Relaxed structures from a DFT study of interstitial O near the interface of SiO2 on Si(001)

They can include metastable forms and reference structures, such as a clean host or a free molecule. Learned potentials proposed many of the starting structures, and made any amorphous part.

A periodic cell (H12O173Si332, charge +1, net moment 1 μB), relaxed in HSE06:
517
Lattice="12.1738 12.1738 0 -12.1738 12.1738 0 -0.3008 0.1299 29.8115" pbc="T T T"
O 0.994 8.332 0.01
O 0.972 20.497 0.042
O 5.999 6.082 0.13
Si -2.804 11.261 0.138
Si 9.376 11.261 0.145
O 5.99 18.257 0.134
O -8.346 13.544 0.254
O 3.828 13.556 0.25
Si 2.495 8.948 0.392
Si 2.465 21.123 0.43
O -1.74 10.113 0.51
O -1.738 22.282 0.516
Si 4.506 5.561 0.637
Si -0.424 7.691 0.638
Si -9.902 13.104 0.566
Si 2.278 13.096 0.566
Si -4.697 6.628 0.698
Si -5.044 10.569 0.659
Si 7.135 10.572 0.663
Si -6.87 14.085 0.729
Si 5.305 14.096 0.725
Si 4.501 17.737 0.654
Si -4.696 18.799 0.711
Si -0.442 19.853 0.665
Si -0.255 3.912 0.766
Si -0.262 16.084 0.77
Si -2.601 3.296 0.931
Si -2.606 15.468 0.928
O -2.304 12.499 1.03
O 9.884 12.499 1.032
Si -9.846 10.984 1.702
Si 2.344 10.975 1.687
Si 3.532 7.341 1.828
Si 3.529 19.516 1.845
Si -1.247 9.435 1.938
Si 1.126 2.436 1.977
Si -0.061 5.882 1.996
Si -4.958 8.593 1.959
Si 7.215 8.596 1.964
Si -6.051 12.248 1.956
Si 6.126 12.255 1.951
Si 1.124 14.605 1.972
Si -0.066 18.045 2.015
Si -1.256 21.61 1.952
Si -3.748 4.978 2.062
Si -7.347 15.915 2.075
Si 4.831 15.917 2.085
Si -3.751 17.145 2.071
Si -2.511 13.575 2.244
Si 9.671 13.576 2.245
Si 0.536 10.412 3.175
Si -7.995 11.558 3.166
Si 4.184 11.555 3.16
Si 0.526 22.591 3.188
Si 2.93 3.146 3.331
Si 1.779 6.646 3.268
Si -6.839 8.011 3.259
Si 5.33 8.009 3.256
Si -3.117 9.091 3.347
Si 2.928 15.317 3.329
Si 1.776 18.815 3.28
Si -1.911 5.565 3.403
Si -5.531 16.458 3.426
Si 6.652 16.463 3.426
Si -1.917 17.73 3.415
Si -3.124 21.269 3.357
Si -0.58 1.783 3.469
Si -4.364 12.86 3.461
Si 7.815 12.863 3.456
Si -0.584 13.952 3.465
Si 1.135 8.547 4.557
Si -7.417 9.803 4.645
Si 4.753 9.801 4.645
Si -8.622 13.397 4.574
Si 3.552 13.392 4.566
Si 1.135 20.722 4.559
Si -1.286 3.684 4.701
Si 2.372 4.923 4.733
Si -6.173 6.181 4.657
Si 5.993 6.178 4.655
Si -3.725 10.955 4.684
Si 8.447 10.963 4.69
Si -0.04 12.101 4.731
Si -1.292 15.847 4.707
Si 2.372 17.089 4.737
Si -0.044 24.284 4.742
Si -2.513 7.346 4.78
Si -4.971 14.656 4.804
Si 7.214 14.659 4.799
Si -2.516 19.518 4.782
Si -0.642 7.971 6.035
Si 2.933 9.151 5.991
Si -5.575 10.365 6.024
Si 6.595 10.367 6.023
Si -10.388 12.787 6.028
Si 1.788 12.776 6.021
Si -6.842 14.006 6.035
Si 5.337 14.007 6.019
Si 4.21 17.702 6.05
Si -0.643 20.147 6.031
Si 2.936 21.33 5.986
Si -3.099 3.08 6.083
Si 0.528 4.312 6.055
Si 4.205 5.529 6.053
Si -4.367 6.738 6.075
Si -1.906 11.547 6.054
Si 10.264 11.562 6.062
Si -3.108 15.242 6.087
Si 0.526 16.475 6.055
Si -4.374 18.907 6.069
Si 1.146 2.461 7.372
Si -3.735 4.904 7.42
Si -0.071 6.134 7.404
Si 3.562 7.345 7.395
Si -4.966 8.56 7.425
Si 7.2 8.556 7.415
Si -1.292 9.753 7.431
Si -9.813 10.968 7.386
Si 2.359 10.963 7.391
Si -6.188 12.191 7.387
Si 5.982 12.198 7.379
Si -2.508 13.391 7.395
Si 9.67 13.414 7.404
Si 1.147 14.619 7.365
Si -7.402 15.848 7.392
Si 4.787 15.844 7.379
Si -3.748 17.072 7.417
Si -0.071 18.306 7.392
Si 3.572 19.526 7.384
Si -1.292 21.932 7.423
Si -0.678 1.872 8.744
Si -4.351 12.8 8.737
Si 7.814 12.827 8.728
Si -0.68 14.013 8.728
Si 2.967 15.238 8.725
Si -1.904 17.69 8.742
Si 1.756 18.895 8.744
Si 2.953 3.078 8.752
Si -1.9 5.522 8.762
Si 1.748 6.713 8.768
Si -6.786 7.939 8.777
Si 5.385 7.933 8.774
Si -3.128 9.142 8.786
Si 0.532 10.39 8.768
Si -8.003 11.575 8.755
Si 4.175 11.571 8.752
Si -5.576 16.436 8.762
Si 6.609 16.444 8.755
Si -3.133 21.319 8.765
Si 0.531 22.575 8.758
Si -1.276 3.694 10.122
Si 2.354 4.881 10.138
Si -2.536 7.302 10.148
Si 1.121 8.543 10.101
Si -7.396 9.769 10.122
Si 4.787 9.762 10.118
Si -3.74 10.993 10.114
Si 8.431 11.009 10.074
Si -12.246 12.243 10.107
Si -0.082 12.223 10.12
Si -8.619 13.42 10.1
Si 3.559 13.416 10.093
Si -4.95 14.617 10.111
Si 7.228 14.639 10.123
Si -1.281 15.845 10.076
Si 2.385 17.057 10.084
Si -6.199 18.256 10.131
Si 5.994 18.261 10.125
Si -2.541 19.476 10.12
Si 1.119 20.721 10.079
Si 2.949 9.135 11.442
Si 6.621 10.405 11.444
Si 10.247 11.654 11.419
Si -3.108 15.251 11.44
Si 0.576 16.411 11.414
Si -0.7 20.097 11.435
Si 2.932 21.316 11.437
Si -3.113 3.105 11.475
Si 0.554 4.255 11.519
Si 4.16 5.484 11.526
Si -4.364 6.675 11.513
Si -0.693 7.917 11.47
Si -5.572 10.393 11.469
Si -1.914 11.619 11.471
Si -10.438 12.844 11.489
Si 1.739 12.833 11.478
Si -6.79 14.01 11.454
Si 5.378 14.034 11.451
Si 4.174 17.656 11.496
Si -4.363 18.843 11.486
Si -0.02 18.231 12.723
Si -1.352 21.973 12.706
Si -0.029 6.102 12.838
Si -5 8.544 12.791
Si 7.201 8.551 12.756
Si -1.341 9.754 12.78
Si -9.862 10.968 12.763
Si 2.319 10.957 12.759
Si -6.194 12.213 12.84
Si 6.002 12.231 12.808
Si -2.501 13.468 12.83
Si 9.678 13.469 12.827
Si 3.543 19.513 12.809
Si -3.731 4.864 12.923
Si 3.532 7.345 12.851
Si 1.174 14.654 12.884
Si -7.387 15.799 12.857
Si 4.779 15.821 12.866
Si -3.736 17.013 12.868
Si 1.158 2.449 12.951
Si 5.388 8.004 14.126
Si -3.196 9.188 14.117
Si 0.505 10.308 14.102
Si -8.064 11.535 14.13
Si 4.135 11.583 14.088
Si -1.799 17.629 14.09
Si -3.156 21.369 14.076
Si 0.458 22.511 14.064
Si -1.823 5.505 14.199
Si -6.825 7.971 14.157
Si -4.36 12.915 14.164
Si 7.824 12.926 14.154
Si -0.679 14.071 14.216
Si -5.586 16.389 14.246
Si 1.742 18.837 14.157
Si -0.714 1.833 14.287
Si 1.756 6.703 14.274
Si -9.133 15.175 14.32
Si 3.001 15.22 14.309
Si 6.57 16.395 14.275
Si -2.158 19.617 15.269
Si -2.47 7.398 15.445
Si -3.864 11.04 15.432
Si 8.33 11.04 15.405
Si -0.129 12.133 15.412
Si -6.036 18.394 15.407
Si 0.817 20.604 15.388
Si -6.216 6.156 15.477
Si -7.557 9.724 15.543
Si 4.758 9.815 15.493
Si -0.198 24.22 15.541
Si -1.232 3.708 15.648
Si 2.576 4.92 15.63
Si 1.077 8.548 15.603
Si -8.635 13.231 15.643
Si 3.572 13.289 15.592
Si -1.252 15.894 15.628
Si 2.435 17.113 15.631
Si -5.052 14.566 15.74
Si 7.158 14.572 15.744
O -0.725 20.196 15.896
Si -3.988 18.824 16.517
Si -4.259 6.586 16.652
Si -5.835 10.887 16.746
Si 6.388 10.981 16.719
Si -1.938 11.418 16.714
Si 2.873 9.412 16.832
Si 1.759 12.303 16.776
Si -3.298 15.743 16.848
Si 2.597 21.401 16.804
Si -3.275 3.561 16.897
Si 0.725 4.323 16.931
Si -0.928 8.459 16.884
Si 10.064 11.533 16.855
Si -10.452 12.214 16.85
Si 4.475 5.641 16.964
Si -6.677 13.199 16.992
Si 5.507 13.261 16.978
Si 0.586 16.652 16.992
Si 4.283 17.743 16.998
O -3.896 5.062 17.122
O -3.8 17.298 17.067
O -1.455 9.949 17.247
O -9.996 10.715 17.327
O 2.326 10.867 17.343
O 0.404 5.758 17.624
O 0.15 18.108 17.634
H 4.745 16.502 17.688
H -7.227 16.608 17.706
O -4.179 19.923 17.742
O -4.406 7.607 17.914
H -2.173 12.306 17.883
O -2.074 22.461 17.976
O -5.347 10.149 18.14
O 6.849 10.214 18.145
O 1.234 13.077 18.106
O 2.931 20.495 18.14
O 1.067 3.308 18.162
O 3.313 8.534 18.168
O -10.881 12.894 18.267
O 1.009 15.685 18.252
O -2.955 3.119 18.444
O -0.822 7.84 18.39
O -3.029 15.272 18.394
Si 4.32 7.342 18.63
Si 4.081 19.45 18.642
Si 7.15 8.734 18.659
Si -0.474 6.342 18.842
Si -5.222 8.675 18.797
O -1.345 20.062 18.781
O -6.731 8.11 18.929
Si -0.682 18.579 18.932
O -1.825 5.485 18.986
Si 1.555 14.362 19.013
Si 1.601 2.083 19.061
O 5.778 8.024 19.081
O -1.936 17.61 19.096
Si -7.572 13.494 19.216
Si 4.566 13.554 19.188
O 3.171 14.424 19.208
Si -2.013 21.443 19.192
O -8.966 14.365 19.262
Si -2.517 4.17 19.605
Si -2.595 16.24 19.618
O 8.452 9.034 19.847
O -7.885 12.007 19.823
O 4.266 12.064 19.794
O 3.782 6.703 20.04
O 3.689 18.875 20.135
O 0.399 6.323 20.178
O -4.421 8.823 20.188
O -6.529 14.253 20.198
O 5.601 14.31 20.182
O 0.325 18.556 20.175
O 0.765 14.151 20.414
H -1.398 22.014 20.381
O 0.785 2.009 20.461
O -1.411 3.45 20.5
O -3.78 4.65 20.46
O -1.477 15.494 20.46
O -3.852 16.687 20.491
H -10.063 10.982 20.622
H 2.124 10.982 20.628
O -6.116 17.855 20.849
O 6.073 17.94 20.792
H 2.378 7.967 20.991
O -3.493 11.129 21.125
Si -8.734 11.38 21.08
Si 3.456 11.4 21.055
O -4.166 13.632 21.137
O 7.985 13.71 21.103
H 2.408 20.119 21.093
Si -0.63 2.246 21.198
O 8.688 11.244 21.185
O -1.579 12.988 21.168
O 10.582 13.097 21.156
Si -0.652 14.325 21.169
Si 4.651 6.285 21.358
Si 8.255 9.737 21.445
Si 4.69 18.532 21.386
Si -4.922 4.952 21.533
Si -4.089 9.68 21.518
Si -5.637 14.15 21.541
Si 6.514 14.239 21.511
Si 0.537 6.958 21.65
O 4.261 10.118 21.637
Si -4.954 17.023 21.591
O 1.733 8.039 21.697
O -7.977 10.102 21.713
Si -3.067 12.575 21.677
Si 9.105 12.724 21.7
Si 0.526 19.133 21.666
O 1.682 20.251 21.709
O 6.736 9.482 21.795
O -0.839 7.678 22.053
O 6.671 15.727 22.108
O -0.858 19.845 22.092
O 3.912 5.156 22.232
O 4.912 7.627 22.202
O -7.165 7.698 22.212
O -8.86 12.514 22.23
O 3.353 12.507 22.231
O -5.516 15.632 22.184
O -5.467 9.791 22.338
O 4.012 17.394 22.303
Si 5.265 9.171 22.445
O -2.996 8.999 22.467
O -2.944 21.235 22.489
O 0.787 5.705 22.636
Si -6.957 9.249 22.614
O -6.339 13.186 22.642
O 5.852 13.263 22.632
O 0.798 17.873 22.631
O -0.405 2.683 22.736
O -0.402 14.831 22.683
O -4.418 5.841 22.785
O -4.418 17.955 22.8
O -2.234 4.568 23.216
Si -1.797 8.243 23.206
Si -7.854 13.275 23.233
Si 4.332 13.31 23.227
O -8.276 14.825 23.21
O 3.89 14.855 23.184
O -2.178 16.78 23.197
O -3.139 12.642 23.293
O 9.032 12.785 23.306
Si -1.78 20.416 23.267
Si 3.841 4.21 23.55
Si 3.884 16.408 23.578
Si -1.169 15.682 23.823
Si -1.177 3.543 23.872
Si -3.234 5.658 23.873
Si -3.221 17.807 23.88
O 5.266 9.442 24.042
O -2.438 7.04 24.085
O -2.495 19.234 24.097
Si 1.079 5.33 24.168
O -0.926 9.172 24.211
O -7.197 9.414 24.212
Si 1.082 17.482 24.168
O 2.431 4.48 24.267
O 2.466 16.695 24.276
O -0.912 21.338 24.262
O -0.855 12.444 24.472
O 11.293 12.428 24.503
Si -2.32 13.103 24.597
Si 9.859 13.148 24.644
O -7.152 16.758 24.596
O -0.105 4.38 24.737
O -7.93 12.595 24.704
O 4.252 12.634 24.701
O -2.099 14.699 24.697
O -0.075 16.479 24.704
O 5.046 16.695 24.67
O -2.046 2.553 24.801
O 1.189 6.688 25.012
O -10.477 12.007 24.982
O 1.705 12.021 24.974
O 1.12 18.836 25.031
O 4.839 7.116 25.093
O 4.811 19.225 25.168
O -3.785 5.13 25.285
O -3.74 17.263 25.294
Si 5.516 8.549 25.389
Si -6.738 8.508 25.479
O -5.115 8.51 25.635
O 7.125 8.499 25.638
Si -11.943 12.176 25.637
Si 0.229 12.171 25.621
Si 4.947 5.666 25.798
Si -0.996 9.384 25.824
Si -9.088 12.27 25.786
Si 3.086 12.306 25.78
O -3.079 12.636 25.918
O 9.06 12.644 25.925
Si 4.948 17.782 25.868
Si -0.978 21.566 25.881
O -2.58 9.417 26.119
O -2.561 21.614 26.162
O -0.244 10.756 26.284
O -0.226 22.938 26.324
Si 1.148 7.393 26.461
O 2.288 8.54 26.488
Si 1.132 19.542 26.483
O 2.275 20.682 26.504
O 0.334 1.332 26.592
O -0.283 8.145 26.602
Si -4.095 9.276 26.643
O 0.323 13.489 26.597
O -0.287 20.315 26.649
O 3.685 5.29 26.712
Si 8.098 9.281 26.676
O 2.915 13.602 26.738
O -5.888 17.932 26.679
Si -4.419 5.079 26.764
O 4.837 9.076 26.762
O -4.695 10.77 26.827
O 7.474 10.766 26.839
O -8.887 10.999 26.753
O 3.282 11.044 26.76
O -9.249 13.565 26.75
Si -4.426 17.26 26.753
O 3.678 17.392 26.766
O 6.277 17.896 26.762
O -7.358 8.986 26.899
Si 3.343 9.504 27.234
Si -3.875 12.111 27.201
Si 8.287 12.112 27.219
O 7.48 15.731 27.211
O -4.736 15.756 27.226
Si -8.856 9.473 27.274
Si -10.591 14.121 27.475
Si 1.563 14.109 27.483
O 1.79 3.568 27.605
O 1.41 6.224 27.569
O 1.746 15.728 27.649
O 1.4 18.375 27.587
Si 2.511 5.03 27.785
O -3.447 5.893 27.774
O -4.877 13.233 27.762
O 7.281 13.222 27.79
Si 2.49 17.177 27.825
O -3.466 18.083 27.767
O -4.002 8.484 28.045
O -3.998 20.669 28.078
O -2.845 11.738 28.386
O 9.331 11.736 28.389
Si -4.881 14.702 28.431
Si 7.296 14.703 28.436
Si -3.427 7.166 28.809
O 3.065 9.358 28.827
Si -3.432 19.336 28.825
O -9.169 9.372 28.858
O -10.882 13.423 28.907
O 1.294 13.385 28.906
H -0.156 4.266 29.166
O 3.211 5.186 29.237
H -6.133 10.483 29.23
H 6.05 10.486 29.231
H -0.17 16.454 29.171
O -1.896 7.435 29.334
O -6.27 14.763 29.273
O 5.903 14.786 29.27
O 3.181 17.35 29.279
O -3.609 14.998 29.373
O 8.565 14.992 29.382
O -1.902 19.594 29.351
